With r²SCAN, we obtain for Sc4NiB14 in No. 128 a ρλ along the worst axis of 44.3 ×10⁻¹⁶ Ω m².

Calculations on LaRhIr2Al4 in No. 166 with r²SCAN yield a ρλ along the worst axis of 58.3 ×10⁻¹⁶ Ω m².